DFT results

We ran MACE-MPA-0 (machine-learned potential) on Nb4B2PtSe in P-6m2 and found that its Hill shear modulus is 60.84 GPa, its Hill Young's modulus E_H is 159.1 GPa, its elastic modulus C11 is 205.8 GPa, its elastic modulus C12 is 69.92 GPa, its elastic modulus C13 is 116.8 GPa and its elastic modulus C33 is 247.8 GPa.
When ordered Mg0.5Cd0.25Zn0.25O in Pm (uniaxial [100] strain of +0.8%) is calculated with MACE-MPA-0+D3(BJ) (machine-learned potential), the strain energy E_s is 0.279 meV/atom and the applied uniaxial stress (σ > 0 for tension) is 0.872 GPa.
We ran MS1 on Ir2Co3Rh in Pmm2 and found that its electronic DOS in a window of about ±0.2 eV centered on the Fermi energy is 1.092 states/eV per atom, its spin polarization P close to the Fermi level is -20.94 % and its highest spin magnetic moment among all atomic sites is 1.970 μB.
When Ir2Co3PtAl2 in Pmmm is calculated with MACE-MPA-0 (machine-learned potential), the E_form is -0.34 eV/atom.